Calculated properties

| formula | space group | case | method | remark | result | observed |
|---|---|---|---|---|---|---|
| interstitial H in loosely packed, low-density amorphous InGaZnO4 (4.75 g/cm³) | - | site-averaged value | DD-PBE0 | a learned potential made the glass; not checked against measurements; in r2SCAN it would probably ionise first at some sites; a larger cell would probably lower r2SCAN's barrier at some sites | lowest single-hop barrier (charge -1, from H on metal to a hydroxyl) 1.33 eV | - |
| N on O's site in amorphous In-Ga-Zn oxide (In:Ga:Zn = 3:2:1) | - | at an O site originally bonded to Ga at 1.88 Å, Ga at 1.89 Å, In at 2.25 Å, In at 2.29 Å, Fermi level at the conduction band minimum, against ½N2 and ½O2 | HSE06 | a learned potential made the glass; not checked against measurements, and a related check on crystals missed; a single hole may be bound too weakly; one site in one model | formation energy (charge 0) 4.89 eV | - |
| oxidation of the Ge–Ge bond in the germanium cluster model GeF3–GeH3 by HO2⁻ in aqueous solution | - | stepwise oxidation mechanism, 3 additional explicit waters, etchant concentration 1 mol/L | ωB97M-V/C-PCM//B3LYP-D4 | this method missed its lab check; probably too high, as this functional overestimates saddles with a long O-O bond | Gibbs energy of the seventh transition state relative to the separated reactants (Ge-O forms, O-O breaks and H transfer, 25 °C) 0.1 kJ/mol | - |
| Ga + Ba system (two neutral atoms in free space) | - | lowest electronic state found, relative to the separated-atom limit | scalar-relativistic Hartree-Fock | not checked against measurements | interaction energy (0.3 Å apart) 10181.3 eV; interaction energy (0.35 Å apart) 6893.5 eV; interaction energy (0.4 Å apart) 4811.0 eV; interaction energy (0.45 Å apart) 3377.8 eV; interaction energy (0.5 Å apart) 2441.8 eV; interaction energy (0.6 Å apart) 1374.6 eV | - |
| [Ti(C2O4)(OH)2(H2O)2] (solvent: water) | - | distorted octahedral, singlet, ligand bound by 2 carboxyl O; ligand, in any protonation state: oxalate | B3LYP-D4/C-PCM with no outer waters | - | O-H bond length of the most positive H 0.972 Å; zero-point energy 266.5 kJ/mol; coordination number of Ti 6 | - |
| diamond cubic Si | Fd-3m | Mo on Si's site | r2SCAN with HSE06 band edges | less sure for a partly filled d or f shell; a charge may not be stable | transition level above valence band (0/-1) 1.12 eV; transition level below conduction band (0/-1) 0.02 eV | Si (Fd-3m): defect level above the valence band = 0.3 eV (for Mo, acceptor) |
| ferroelectric t-PbTiO3(001) (P4mm) between (001)-oriented platinum plates with no voltage across them | - | 17 cation planes thick, ending in PbO, at -1% biaxial strain, fcc Pt strained to fit the film, abrupt single-domain model, at the interface that the polarization points toward | r2SCAN+rVV10 | not checked against measurements | areal density of contacts from the film's Pb to the electrode's Pt 6.8 per nm²; shortest length of contacts from the film's Pb to the electrode's Pt 2.65 Å; mean length of contacts from the film's Pb to the electrode's Pt 2.65 Å | - |
| reaction Nb(N(CH3)2)5(g) + 15/2 SiH2I2(g) → NbSi2(s) + 2 SiI4(g) + 7/2 SiI2(g) + 5 HCN(g) + 10 H2(g) + 5 CH4(g) | - | - | r2SCAN+rVV10//rev-vdW-DF2 | this method missed its lab check, putting depositions too far uphill | electronic reaction energy 11.44 eV; reaction free energy with each gas at 1 bar (200 °C) -1.07 eV; reaction free energy with each gas at 1 bar (300 °C) -3.33 eV; reaction free energy with each gas at 1 bar (400 °C) -5.60 eV | - |
| MoH2Cp2 adsorbed on Mo(110) precovered with 11.4 H per nm² | - | 1.75 nm² cell | RPBE//rev-vdW-DF2 | the same calculation in rev-vdW-DF2 missed its lab check on clean surfaces; an adsorbed state may be short-lived | adsorption energy (negative if bound) -1.05 eV | - |
| CuAu-ordered GaAlAs2 | P-4m2 | gold interstitial (Au_i), ordered compound, μ_i set to the pure elements | rev-vdW-DF2 with HSE06 band edges | a lower state may be missing; not checked against measurements | formation energy with Fermi level in mid gap 2.43 eV; most stable charge with Fermi level in mid gap 1 e | - |
| zincblende indium phosphide | F-43m | copper interstitial (Cu_i), charge state +1, free-carrier scattering neglected, defect concentration 1 × 10²⁰ cm⁻³ | PBEsol (partly with r2SCAN force constants) + T-matrix and Boltzmann transport | the same calculation in r2SCAN missed its lab check on dopants that give free carriers; the defect's scattering is probably a little low; rough, as an atom is too loosely held to be harmonic | lattice thermal conductivity at 300 K (free paths limited by boundaries to 20 nm) 3.61 W/(m K); lattice thermal conductivity at 300 K (free paths limited by boundaries to 100 nm) 7.55 W/(m K); lattice thermal conductivity at 300 K (free paths limited by boundaries to 1000 nm) 13.6 W/(m K) | - |
| β-Si3N4(0001) with surface group densities of 6.0 nm⁻² (OH) and 6.0 nm⁻² (NH) | - | reaction OH* + BuSH → SBu* + H2O (BuSH = butanethiol), 1.50 nm² periodic slab, gas held at 10 Pa | transition-state theory on HSE06-D3(BJ)//r2SCAN+rVV10 | r2SCAN+rVV10 missed its lab check on sticking probabilities; the slab has a lower form | log10 of the net rate per site in s⁻¹, ignoring competing reactions (150 °C) -23.4; log10 of the net rate per site in s⁻¹, ignoring competing reactions (250 °C) -19.3; log10 of the net rate per site in s⁻¹, ignoring competing reactions (350 °C) -16.4; log10 of the net rate per site in s⁻¹, ignoring competing reactions (450 °C) -14.4 | - |
| OH/H-terminated Ge(100)-(2×1) (one of each per dimer, all OH on the same side of the dimer row) | - | band of the O-H stretch of OH bonded to Ge (4 modes per cell), 1.3 nm² per periodic cell | PBEsol | not checked against measurements | infrared intensity (per cell, field normal to the surface) 66 km/mol | - |
| hexagonal lanthanum oxide | - | oxygen divacancy (V_O–V_O), charge -2, spin 1, on the O site with 6 La at a mean 2.73 Å and the O site with 4 La at a mean 2.39 Å, about Cs symmetry | DD-PBE0 on HSE06 geometries | - | net spin on all the La atoms 1.32 electrons; net spin on all the O atoms 0.68 electrons | - |
| theta-Al2O3 | C2/m | vacancy of Al next to a vacancy of O, charge 0, spin 1/2, on the Al site with 4 O at a mean 1.77 Å and the O site with 3 Al at a mean 1.83 Å, about Cs symmetry, nucleus: Al with 6 O at 1.85 to 2.04 Å, 1.89 Å from the atom with the most spin, mean of 2 alike | HSE06 | - | quadrupole coupling eQVzz/h of ²⁷Al 3.43 MHz; field-gradient asymmetry η 0.20; net spin on the atom (in its Voronoi cell) -0.005 electrons; net s spin on the atom (in its PAW sphere) -0.003 electrons; net p spin on the atom (in its PAW sphere) -0.005 electrons | - |
| electron-attachment-induced cleavage of vapor-phase SbOCl2 into neutral SbOCl and the atomic chlorine anion | - | - | B2GP-PLYP-D3(BJ)//ωB97X-D3(BJ) | not checked against measurements | thermochemical threshold energy at 0 K -2.02 eV | - |
| gas-phase reaction HfF2(OH)2 → HfF2(OH) + OH | - | - | a collision-limit estimate on r2SCAN-D4//PBE0-D3(BJ) | not checked against measurements | log10 of an upper bound on the high-pressure rate constant in s⁻¹ (200 °C) -41.8; log10 of an upper bound on the high-pressure rate constant in s⁻¹ (300 °C) -31.5; log10 of an upper bound on the high-pressure rate constant in s⁻¹ (400 °C) -24.3 | - |
| the gas-phase reaction VCl4 + HF → VFCl3 + HCl | - | - | transition-state theory on ωB97M-V//PBE0-D3(BJ) | not checked against measurements; the barrier from the reactants' complex may be much higher | log10 of the rate per molecule in s⁻¹ under 100 Pa of the co-reactant (200 °C) -1.9; log10 of the rate per molecule in s⁻¹ under 100 Pa of the co-reactant (300 °C) -1.0; log10 of the rate per molecule in s⁻¹ under 100 Pa of the co-reactant (400 °C) -0.4 | - |
| bare Ru(0001) slab | - | Cl atom (in Cl3OW; bonded to W, and to 2 Ru of the surface) of reacted WOCl4 (split into Cl3OW (on Ru) and Cl (on Ru)), surface coverage 0.99 nm⁻² | RPBE ΔSCF on r2SCAN+rVV10 geometries | its lab check passed, but had no case like this; other products may be lower | core-level Cl 2p3/2 binding energy (from the Fermi level, calibrated to one measured line) 198.75 eV | - |
| monoclinic hafnium oxide | P21/c | vanadium-for-hafnium substitution, overall spin moment 0 μB when the defect charge is +1, 1 μB when it is 0 | r2SCAN | the host also self-traps holes; such barriers missed their lab check, and real ones can be far lower | classical capture barrier from the configuration-coordinate curves (hole capture at charge 0) 0.09 eV; Marcus capture barrier (hole capture at charge 0) 0.05 eV | - |
| gaseous CF3OH | - | name: trifluoromethanol | PBE0-D3(BJ)//ωB97X-D3(BJ) | not checked against measurements | adiabatic electron affinity (the anion is in loosely held pieces) 0.71 eV; anion vertical detachment energy (the anion is in loosely held pieces) 3.13 eV | - |
| aqueous-phase oxidation by H2O2 of the Si-H bond in silicon modeled as a Si(SiH3)2F-H cluster | - | stepwise oxidation mechanism, 3 additional explicit waters, etchant concentration 1 mol/L | ωB97M-V/C-PCM//B3LYP-D4 | this method missed its lab check; in ωB97M-V/SMD it lies below a neighboring minimum, so is no barrier from that side | Gibbs energy of the first transition state relative to the separated reactants (Si-O forms and H transfer, 25 °C) 43.3 kJ/mol | - |
| Cu at an Zr site in a-Zr41Si11N48 | - | sample mean, one value per site | r2SCAN | not checked against measurements; a learned potential made the glass; other atoms move most in some hops; some hops don't start from their lowest state; some hops differ from the host atom's; only 2 sites gave a value; sites were chosen for an easy hop of the host's atom | activation energy of the vacancy hop relative to Zr's own (barrier difference less binding) -1.38 eV | - |
| hydroxylated monoclinic ZrO2(-111) surface (4.5 bridging OH/nm²) | - | intact adsorbed EtSH, surface coverage 0.75 nm⁻² | r2SCAN on r2SCAN+rVV10 geometries | at best metastable, as a reacted form is lower | shift of the vacuum level by the adsorbate (relative to the adsorbate-free surface) -0.26 eV | - |
| non-crystalline In–Ga–Zn oxide with [In]:[Ga]:[Zn] = 3:1:1 | - | O atom (bonded to 3 In; 3.34 Å from the defect) at an O vacancy holding two H (charge 0; as two H on metals; the missing O was bonded to 2 In and 2 Zn; nearest metals Zn at 1.9 Å, In at 2.2 Å, Zn at 2.5 Å, In at 2.5 Å and Zn at 3.0 Å) | HSE06 on r2SCAN geometries | such values missed their lab check; a learned potential made the glass | quadrupole coupling C_Q of ¹⁷O 6.39 MHz | - |
| zincblende SiGe | F-43m | germanium-site vacancy (V_Ge), alloy with ordered site occupancy, spin-only moment 0 μ_B at charge state 0, 1 μ_B at charge state -1 | DD-r2SCAN | the same atoms are lower as another defect; the spin is unsure | mass-weighted displacement ΔQ between the charge states (0/-1) 3.40 amu^½ Å; largest displacement of an atom between the charge states (0/-1) 0.20 Å | - |
| wurtzite CoO(0001) with 5.7 bridging OH per nm² (a model of cobalt's native oxide) | - | reaction O-H* + HfCp(OMe)3 → O-Hf(OMe)3* + CpH (HfCp(OMe)3 = (cyclopentadienyl)trimethoxohafnium), 1.40 nm² cell | optB88-vdW//r2SCAN+rVV10 | r2SCAN+rVV10 missed its lab check on barriers; includes a rearrangement of the surface; other bonds change too; this method nearly closes the oxide's gap | activation barrier (from the adsorbed state) 0.73 eV | - |
| clean iridium (111) surface | - | reaction GeH4 → GeH3* + H* (dissociative adsorption), in-plane supercell area 1.02 nm² | r2SCAN+rVV10 | not checked against measurements; other bonds change too | reaction energy (from the separated reactants to the product) -2.66 eV | - |
| aqueous [SiF4(H2O)2] | - | octahedral, singlet | B3LYP-D4/C-PCM with no outer waters | - | O-H bond length of the most positive H 0.974 Å; zero-point energy 165.5 kJ/mol; coordination number of Si 6 | - |
| non-crystalline In–Ga–Zn oxide with [In]:[Ga]:[Zn] = 5:1:3 | - | O atom (bonded to 2 In and 2 Zn; 3.85 Å from the defect) at interstitial H (charge +1; as a hydroxyl; nearest metals Zn at 2.2 Å, Ga at 2.4 Å, In at 2.5 Å, In at 2.8 Å and In at 2.9 Å) | r2SCAN | not checked against measurements; a learned potential made the glass; without the cell's charged background, about 0.2 eV higher per unit of positive charge; with the core hole its sign may differ | initial-state O 1s binding-energy shift (relative to its element's mean in the defect-free film) -0.05 eV; initial-state O 1s binding-energy shift (relative to the same atom without the defect) -0.05 eV | - |
| SiI4 bound to the Si-terminated (210) face of TiSi (unit cell with b < c < a) | - | - | detailed balance with unit sticking on rev-vdW-DF2 | this method missed its lab check on binding energies; an adsorbate has partly split; some starts fell apart, so it may be short-lived | log10 of the desorption rate constant in s⁻¹ (200 °C) -14.2; log10 of the desorption rate constant in s⁻¹ (300 °C) -9.0; log10 of the desorption rate constant in s⁻¹ (400 °C) -5.3 | - |
| intermediate formed when HfI4 undergoes gas-phase ligand exchange with Al(CH3)3 to yield Hf(CH3)I3 and Al(CH3)2I | - | singlet state, old and new bonds both present | ωB97X-D3(BJ) | - | entropy at 298 K and 1 bar relative to the separated reactants -189.8 J/(mol K); Hf-Al distance (additional bond between the two reactants) 2.79 Å; Hf-Al Mayer bond order (additional bond between the two reactants) 0.17; Hf-C distance (additional bond between the two reactants) 2.59 Å; Hf-C Mayer bond order (additional bond between the two reactants) 0.40; total Hirshfeld charge on the first reactant's atoms -0.07 e | - |